formula & system & method & remark & result \\
\hline
Cl-terminated Si(001)-(2×1) & reaction P(SiH3)3(g) + Cl* → P(SiH3)2* + SiH3Cl(g) (exchange with a surface group; the two bonds swap partners) at a surface Si atom, 2.36 nm² cell & HSE06-D3(BJ)//r2SCAN+rVV10 & its k-points omit Γ, so the gap may be too wide & calculated gap of the thin slab with its surface states (before the step) 2.28 eV; highest occupied level of the slab (before the step, relative to vacuum) -6.70 eV; lowest unoccupied level of the slab (before the step, relative to vacuum) -4.42 eV; calculated gap of the thin slab with its surface states (after the step, with any gaseous product gone) 2.27 eV; highest occupied level of the slab (after the step, with any gaseous product gone, relative to vacuum) -6.52 eV; lowest unoccupied level of the slab (after the step, with any gaseous product gone, relative to vacuum) -4.25 eV \\
2×1-reconstructed, hydrogen-passivated silicon (001) surface under −3.0% epitaxial strain & neutral S atom on Si's site, 2.22 nm² cell & HSE06-D3(BJ)//r2SCAN+rVV10 & a carrier lies partly on the slab's underside; includes a rearrangement of the surface; its k-points omit Γ, so the gap may be too wide; the dopant has lost some of that site's bonds & calculated gap of the thin slab with its surface states (with S in the third atomic layer (between the dimer rows)) 1.50 eV; highest occupied level of the slab (with S in the third atomic layer (between the dimer rows), relative to vacuum) -5.05 eV; lowest unoccupied level of the slab (with S in the third atomic layer (between the dimer rows), relative to vacuum) -3.55 eV; calculated gap of the thin slab with its surface states (with S in the fourth atomic layer (between the dimer rows)) 1.46 eV; highest occupied level of the slab (with S in the fourth atomic layer (between the dimer rows), relative to vacuum) -5.00 eV; lowest unoccupied level of the slab (with S in the fourth atomic layer (between the dimer rows), relative to vacuum) -3.53 eV \\
single-layer MoS2 with one upper-sublayer S vacancy per 16 upper-sublayer S atoms & etch step O2(g) → O (on 1 Mo and 1 S) + O (on 3 Mo) (O2 breaking its O-O bond), 1.40 nm² cell & HSE06-D3(BJ)//r2SCAN+rVV10 & its k-points omit Γ, so the gap may be too wide & calculated gap of the thin slab with its surface states (before the step) 1.68 eV; highest occupied level of the slab (before the step, relative to vacuum) -6.28 eV; lowest unoccupied level of the slab (before the step, relative to vacuum) -4.60 eV; calculated gap of the thin slab with its surface states (at the transition state) 1.53 eV; calculated gap of the thin slab with its surface states (with the products adsorbed) 2.15 eV \\
Cl/Si0.5Ge0.5(100)-(2×1) at a coverage of one Cl on each dimer atom & etch step (*Ge)(*Si)GeCl2 + H(g) → (*Si)GeHCl2 + *Ge• (H• breaking the Ge-Ge back bond; once the site has reacted with 1 Cl2), at a site with one Ge that starts bonded to Cl at 2.18, Cl at 2.27, Si at 2.44 and Ge at 2.52 Å, whose 2.52 Å bond breaks, 1.22 nm² cell & HSE06-D3(BJ)//r2SCAN+rVV10 & includes the strain of a crowded layer; its k-points omit Γ, so the gap may be too wide; one random arrangement of the alloy; other bonds change too & calculated gap of the thin slab with its surface states (with the products adsorbed) 1.04 eV \\
hydroxylated α-cristobalite SiO2(101) (single silanols, 4.9 OH/nm²) & reaction Sn-O-H* + SiH(NMe2)3 → Sn-O-SiH(NMe2)2* + HNMe2 (next cycle's ligand exchange; following O-H* + SnCl4 → O-SnCl3* + HCl and then O-SnCl3* + H2O → O-SnCl2(OH)* + HCl and then O-SnCl2(OH)* + H2O → O-SnCl(OH)2* + HCl and then O-SnCl(OH)2* + H2O → O-Sn(OH)3* + HCl; the grafted Sn is bonded to one O and one OH of the surface), 1.63 nm² cell & HSE06-D3(BJ)//r2SCAN+rVV10 & the starting surface has a lower form & calculated gap of the thin slab with its surface states (before the step) 6.18 eV; highest occupied level of the slab (before the step, relative to vacuum) -8.82 eV; lowest unoccupied level of the slab (before the step, relative to vacuum) -2.64 eV; calculated gap of the thin slab with its surface states (at the transition state) 3.95 eV; calculated gap of the thin slab with its surface states (after the step, with any gaseous product gone) 4.94 eV; highest occupied level of the slab (after the step, with any gaseous product gone, relative to vacuum) -6.24 eV \\
clean Si(001)-2×1, calculated in a cell of four dimers & neutral C atom on Si's site, 1.18 nm² cell & HSE06-D3(BJ)//r2SCAN+rVV10 & its k-points omit Γ, so the gap may be too wide & calculated gap of the thin slab with its surface states (with C in the second atomic layer) 0.68 eV; highest occupied level of the slab (with C in the second atomic layer, relative to vacuum) -5.23 eV; lowest unoccupied level of the slab (with C in the second atomic layer, relative to vacuum) -4.54 eV \\
beta-Ga2O3(010) bearing 2.9 terminal F/nm² and 8.7 bridging F/nm² after fluorination & etch step *GaF3 + *O + HF(g) + H2O(g) → *GaF3-F + *O-H + H2O(g) (HF splitting its H-F bond over GaF3 and O, with H2O as the proton's relay), 1.37 nm² cell & HSE06-D3(BJ)//r2SCAN+rVV10 & the saddle covers only a later part of the step; the surface is metastable, as it has a lower form & calculated gap of the thin slab with its surface states (at the transition state) 4.56 eV \\
Ge(111) with a single hydrogen atom chemisorbed on each first-layer germanium atom & etch step (*Ge)Ge(OH)3 + HF(g) → *GeH + GeF(OH)3(g) (HF breaking the last Ge-Ge back bond; once the site has reacted with 2 H2O), 1.25 nm² cell & HSE06-D3(BJ)//r2SCAN+rVV10 & its k-points omit Γ, so the gap may be too wide & calculated gap of the thin slab with its surface states (before the step) 1.86 eV; highest occupied level of the slab (before the step, relative to vacuum) -4.92 eV; lowest unoccupied level of the slab (before the step, relative to vacuum) -3.06 eV; calculated gap of the thin slab with its surface states (at the transition state) 1.57 eV \\
hydroxylated m-ZrO2(001) with 7.5 bridging OH per nm² & reaction O-Zr(NMe2)3* + H2O → O-Zr(NMe2)2(OH)* + HNMe2 (co-reactant's ligand exchange; following O-H* + Zr(NMe2)4 → O-Zr(NMe2)3* + HNMe2; the grafted Zr is bonded to two O and one OH of the surface), 1.07 nm² cell & HSE06-D3(BJ)//r2SCAN+rVV10 & - & calculated gap of the thin slab with its surface states (before the step) 3.47 eV; highest occupied level of the slab (before the step, relative to vacuum) -5.38 eV; lowest unoccupied level of the slab (before the step, relative to vacuum) -1.92 eV; calculated gap of the thin slab with its surface states (at the transition state) 4.06 eV; calculated gap of the thin slab with its surface states (after the step, with any gaseous product gone) 4.17 eV; highest occupied level of the slab (after the step, with any gaseous product gone, relative to vacuum) -5.89 eV \\
H-covered Si(110) & neutral Ga atom on Si's site, 1.25 nm² cell & HSE06-D3(BJ)//r2SCAN+rVV10 & its electronic state is in doubt; its k-points omit Γ, so the gap may be too wide & calculated gap of the thin slab with its surface states (with Ga in the top atomic layer) 0.14 eV; highest occupied level of the slab (with Ga in the top atomic layer, relative to vacuum) -5.56 eV; lowest unoccupied level of the slab (with Ga in the top atomic layer, relative to vacuum) -5.42 eV; calculated gap of the thin slab with its surface states (with Ga in the second atomic layer) 0.14 eV; highest occupied level of the slab (with Ga in the second atomic layer, relative to vacuum) -5.39 eV; lowest unoccupied level of the slab (with Ga in the second atomic layer, relative to vacuum) -5.24 eV \\
hexagonal La2O3, clean (0001) surface & etch step CHF3(g) → CHF2 (on 1 La and 1 O) + F (on 3 La), with the surface's La-O formed (CHF3 breaking its C-F bond), 1.20 nm² cell & r2SCAN+rVV10 & - & calculated gap of the thin slab with its surface states (before the step) 4.46 eV; calculated gap of the thin slab with its surface states (at the transition state) 2.71 eV; calculated gap of the thin slab with its surface states (with the products adsorbed) 4.28 eV \\
fluorinated C-type In2O3(111), 10.1 F per nm² & etch step *InF3 + *O + HF(g) + HF(g) → *InF3-F + *O-H + HF(g) (HF splitting its H-F bond over InF3 and O, with a second HF as the proton's relay), at a site with one In that starts bonded to O at 2.09, O at 2.17, O at 2.29, F at 2.11, F at 2.16 and F at 2.24 Å, 1.78 nm² cell & HSE06-D3(BJ)//r2SCAN+rVV10 & a surface atom is also pulled from its site; one edge is a state of the slab's back; the surface has many forms, and lower ones may exist & calculated gap of the thin slab with its surface states (after the step, with any gaseous product gone) 2.54 eV; highest occupied level of the slab (after the step, with any gaseous product gone, relative to vacuum) -8.39 eV; lowest unoccupied level of the slab (after the step, with any gaseous product gone, relative to vacuum) -5.85 eV \\